First-principles data

compound, symmetry, case, method, result
Pb3Se4Sn, "R-3m, No. 166", "-3% biaxial strain in the (0001) plane, other dimensions held", GFN1-xTB (tight binding), lowest optical phonon at the zone centre (negative if imaginary) 53.50 cm⁻¹
CrGeSn, "I4mm, No. 107", -, SCAN, volume 16.0 Å³ per atom